Simulation summary

α-cristobalite SiO2(101) with 4.9 single silanols per nm², band of the O-H stretch of weakly hydrogen-bonded OH bonded to Al and Si (one mode per cell) at the reacting site before the step Al-O-H* + Hf(NMe2)4 → Al-O-Hf(NMe2)3* + HNMe2 (earlier: AlMe3 monomer binds at O-H and loses Me as CH4, then H2O replaces the grafted group's Me with OH, releasing CH4 (twice)), 1.6 nm² cell by rev-vdW-DF2 (remark: such values missed their lab check in r2SCAN+rVV10) -> vibrational frequency in the harmonic approximation 3426 1/cm